Computed values

At the r²SCAN+rVV10 shifted to the HSE06 gap level, tetragonal RbTlCaCl₄ (space group I4mm) shows an ordinary refractive index at 589 nm of 1.74 and a n (E ∥ c, λ = 589 nm) of 1.77.
According to r²SCAN+rVV10 shifted to the HSE06 gap, triclinic C₂₈H₃₂Br₂CuN₈O₂ (space group P1̄) has a n(589 nm) at 19° from the a axis of 1.68, a refractive index for 589 nm light polarised at an angle of 37° to the b-axis of 1.71 and a principal refractive index at 589 nm (axis inclined 21° to c) of 1.76.
According to r²SCAN+U shifted to the HSE06 gap, rhombohedral NaLi₂CeBr₆ (space group R3) has an ordinary refractive index at 589 nm of 1.72 and a n (E ∥ c, λ = 589 nm) of 1.71.
According to r²SCAN shifted to the HSE06 gap+SOC, orthorhombic FrTl₂F₇ (space group Cmmm) has a real part of the refractive index for E ∥ a at 589 nm of 1.69, a n (E ∥ b, λ = 589 nm) of 1.67 and a n (E ∥ c, λ = 589 nm) of 1.66.
At the r²SCAN shifted to the HSE06 gap level, monoclinic Rb₂K₃TcO₆ (space group C2/m) shows a n (E ∥ b, λ = 589 nm) of 2.20, a n(589 nm) at 7° from the a axis of 2.21 and a refractive index at 589 nm nearly normal to the ab plane of 2.25.
At the r²SCAN shifted to the HSE06 gap level, Cs2RbIrO4 (space group I-4m2) shows an ordinary refractive index at 589 nm of 2.28 and a n (E ∥ c, λ = 589 nm) of 1.74.
At the r²SCAN+U+rVV10 shifted to the HSE06 gap level, TlCaMnBr6 (space group P-3) shows an ordinary refractive index at 589 nm of 1.89 and a n (E ∥ c, λ = 589 nm) of 1.45.
At the r²SCAN shifted to the HSE06 gap level, monoclinic Zn₂InTeO₆ (space group C2/c) shows a n(589 nm) at 28° from the a axis of 1.24, a n (E ∥ b, λ = 589 nm) of 1.75 and a principal refractive index at 589 nm (axis inclined 37° to c) of 2.05.
At the r²SCAN+rVV10 shifted to the HSE06 gap level, triclinic C₁₆H₁₀AgClN₄O₆ (space group P1̄) shows a n(589 nm) at 42° from the a axis of 1.54, a principal refractive index at 589 nm (axis inclined 24° to c) of 1.90 and a n(589 nm) at 50° from the a axis of 2.25.
At the r²SCAN shifted to the HSE06 gap+SOC level, trigonal PaO₂F (space group P3m1) shows an ordinary refractive index at 589 nm of 2.00 and a n (E ∥ c, λ = 589 nm) of 2.18.
At the r²SCAN+rVV10 shifted to the HSE06 gap level, monoclinic Ba₂ZnBiP (space group P2₁/m) shows a n (E ∥ b, λ = 589 nm) of 3.86, a n(589 nm) at 30° from the a axis of 3.57 and a principal refractive index at 589 nm (axis inclined 13° to c) of 3.58.
At the r²SCAN+rVV10 shifted to the HSE06 gap level, orthorhombic Ba₂CrS₄ (space group Pnma) shows a real part of the refractive index for E ∥ a at 589 nm of 2.96, a n (E ∥ b, λ = 589 nm) of 2.41 and a n (E ∥ c, λ = 589 nm) of 2.70.
According to r²SCAN shifted to the HSE06 gap, hexagonal YPO₄ has an ordinary refractive index at 589 nm of 1.64 and a n (E ∥ c, λ = 589 nm) of 1.69. In experiments on YPO4 (xenotime, I41/amd), the refractive index is 1.721 (at 589 nm, in the basal plane, natural mineral) and the refractive index is 1.816 (at 589 nm, along c, natural mineral).
According to r²SCAN+rVV10 shifted to the HSE06 gap, Pd(BF4)2 (space group C2/m) has a n (E ∥ b, λ = 589 nm) of 1.43, a n(589 nm) at 47° from the a axis of 1.48 and a principal refractive index at 589 nm (axis inclined 32° to c) of 1.56.
At the r²SCAN+rVV10 shifted to the HSE06 gap level, triclinic C₁₆H₁₂F₃NO₂ (space group P1̄) shows a n(589 nm) at 57° from the a axis of 1.77, a n(589 nm) at 40° from the a axis of 1.81 and a principal refractive index at 589 nm (axis inclined 31° to c) of 1.95.
At the r²SCAN shifted to the HSE06 gap level, CsZn4As3 (space group P4/mmm) shows an ordinary refractive index at 589 nm of 3.80 and a n (E ∥ c, λ = 589 nm) of 3.54.